Computed values

| Crystal | Symmetry | System | Theory | Remark | Result |
|---|---|---|---|---|---|
| Sc7In | Fm-3m | - | PBEsol | without LO-TO splitting | maximum zone-center phonon frequency (no LO-TO splitting) 228 cm-1 |
| Cs2GeCl5Br | I4mm | - | vdW-DF2 | - | electron effective mass 0.51 mₑ |
| SrIn2P2 | P6_3/mmc | - | optB86b-vdW | - | calculated Eg 0.2 eV |
| WPO4 | Amm2 | - | PET-OMAD-S (machine-learned potential) | - | bulk modulus 133 GPa |
| In3Te2S2 | C2/m | - | PET-OMat-S (machine-learned potential) | - | heat of formation -0.4 eV per atom |
| Cs2Cd2SSe2 | C2/m | ε_biax = +2% in the (100) plane, all other strains zero | RS-DDH | - | calculated Eg 2.9 eV |
| NbV3O10 | Pm | - | rVV10 | - | shear sound speed (polycrystalline) 3.320 km s⁻¹; θD from elastic constants 470.0 K |
| WPtCd | P4/nmm | +1.5% (001) biaxial strain | LAK | - | calculated Eg 0.0 eV |